DFT results

| Crystal | Symmetry | System | Functional | Remark | Result |
|---|---|---|---|---|---|
| a proton bound to O at the 180° domain wall on (100) in polar orthorhombic (Pca21) ZrO2 | - | with the tetragonal pattern kept and the polar layers in register, charge +1, defect at (0.25, 0.75, 0.25) of the non-polar parent's cell, 3-fold O site, one defect per 51 Å² of wall | r2SCAN+rVV10 | not checked against measurements; the fixed cell favours places midway through a step; uncorrected for its images' field, which can attract the wall | domain-wall binding energy of the defect (positive = bound) -0.008 eV |
| methylated amorphous SiO2 with 2.8 × 10¹⁴ Si-CH3/cm² and 1.4 × 10¹⁴ OH/cm² (SiOCH model) | - | reaction O-H* + EtI → O-C2H5* + HI (EtI = iodoethane), surface cell area 1.45 nm², p = 10 Pa | transition-state theory on r2SCAN+rVV10 | this method missed its lab check on sticking probabilities; one patch of a glass that a learned potential made; the slab may have a lower form | log10 of the net turnover frequency in s⁻¹ at 150 °C, neglecting competing reactions -18.1; log10 of the net turnover frequency in s⁻¹ at 250 °C, neglecting competing reactions -14.5; log10 of the net turnover frequency in s⁻¹ at 350 °C, neglecting competing reactions -12.1; log10 of the net turnover frequency in s⁻¹ at 450 °C, neglecting competing reactions -10.3 |
| amorphous HfO2 on amorphous Al2O3 | - | Al atom (bonded to 3 O at 1.81 to 1.86 Å and 1 Hf at 2.99 Å; 1.6 Å from the defect's centre; 0.2 Å into the amorphous HfO2 from the interface) at an O vacancy (charge -1; spin moment 1 μB; 1.7 Å into the amorphous HfO2 from the interface) in a stack | HSE06 | one small model of the interface; includes a wider rearrangement of the stack | ground-state intrinsic atomic orbital (IAO) charge on the aluminum atom 0.69 e |
| aqueous equilibrium [Bi(C2H3N3)(H2O)7]³⁺ ⇌ [Bi(C2H3N3)(OH)(H2O)4]²⁺ + 2 H2O + H⁺ | - | ligand, in any protonation state: 1,2,4-triazole | ωB97M-V/SMD//B3LYP-D4 with no outer waters and a literature proton hydration energy | this method missed its lab check; the method's mean absolute error on like measurements is 4.1 log units | pK_a at 25 °C -3.2; standard Gibbs free energy of reaction at 25 °C -18.0 kJ/mol |
| (In, Ta) co-doped monoclinic Hf0.5Zr0.5O2 (P21/c) with 6.25% In and 6.25% Ta on the cation sites | - | zero pressure, one Hf14Zr14In2Ta2O64 SQS | LDA | not checked against measurements | tr(ε∞)/3 5.19 |
| amorphous In-Zn oxide (In:Zn = 1:2) | - | Zn atom (bonded to 4 O; 3.28 Å from the defect) at an O vacancy (charge +2; the missing O was bonded to 1 In and 3 Zn; nearest metals In at 2.3 Å, Zn at 2.4 Å, Zn at 2.5 Å, Zn at 2.7 Å and Zn at 3.3 Å) | r2SCAN | not checked against measurements; a learned potential made the glass; without the cell's charged background, about 0.2 eV higher per unit of positive charge; with the core hole its sign may differ | initial-state Zn 1s core-level binding energy shift relative to the Zn average in the defect-free film -0.15 eV; Zn 1s binding energy shift in the initial-state approximation, relative to the same atom without the defect 0.03 eV |
| amorphous HfO2 with 6.7 OH per nm² | - | reaction O-H* + HfCpCl3 → O-HfCl3* + CpH (HfCpCl3 = trichloro(cyclopentadienyl)hafnium) at a full inhibitor layer of bis(dimethylamino)dimethylsilane (bound by SiMe2(NMe2)2 + H* → SiC4H12N* + C2H7N; 1.7 per nm²), less one molecule per cell,, 1.19 nm² cell, gas at 10 Pa | transition-state theory on HSE06-D3(BJ)//r2SCAN+rVV10 | not checked against measurements; a higher saddle may lie on the way; an unconfirmed saddle; includes a rearrangement of the surface; one patch of a glass that a learned potential made; other bonds change too; with estimated vibrations | log10 of the back-reaction rate constant in s⁻¹ at 250 °C 4.1 |
| single interstitial Cd atom in a-InGaZnO4 | - | q = +2 e, Fermi level in mid-gap, arithmetic mean over the global-minimum sites of the cells | r2SCAN+rVV10 on r2SCAN geometries | not checked against measurements; a learned potential made the glass; the glass settled further in some cells | formation energy with μ_Cd = E(bulk Cd) -2.27 eV; solution energy (atomic Cd reference) -3.61 eV |
| zincblende GaAs | F-43m | Mo in an interstitial position, neutral defects, 1 × 10²⁰ cm⁻³, 300 K, RTA | PBEsol (partly with r2SCAN force constants) + T-matrix and Boltzmann transport | the same calculation in r2SCAN missed its lab check; from a small supercell, whose images affect the defect strongly; the force constants are rough | phonon frequency at 50% cumulative lattice thermal conductivity 1.1 THz; phonon mean free path ℓ at which the normalised accumulated κ is 50% 330 nm |
| wurtzite AlN with Zn on 8.33% of the cation sites and Zr on 8.33% of the cation sites | - | (0001) film at -2% biaxial strain, one quasi-random Al40Zn4Zr4N48 cell, single domain | PBEsol | the same calculation in r2SCAN+rVV10 missed its lab check | out-of-plane d33,f of a substrate-clamped film 4.25 pm/V |
| In/Nb co-substituted Pca2₁ HfO2 (In on 3.12% of cation sites, Nb on 3.12% of cation sites) | - | zero stress, one Hf30InNbO64 SQS supercell, coherent switching, oxygen moving across the cation planes, Pbcm pathway | r2SCAN+rVV10 | - | cell volume per cation at the saddle point 32.29 Å³; calculated bandgap (at the transition state) 3.76 eV |
| neutral Ga atom interacting with a neutral Pt atom in vacuum | - | energy: CM frame, scattering: classical, potential: repulsive part, state: lowest found | scalar-relativistic PBE0 | not checked against measurements | elastic momentum-transfer cross section Qm at 100 eV 4.60 Å²; elastic momentum-transfer cross section Qm at 300 eV 3.00 Å²; elastic momentum-transfer cross section Qm at 1000 eV 1.70 Å²; elastic momentum-transfer cross section Qm at 3000 eV 0.953 Å² |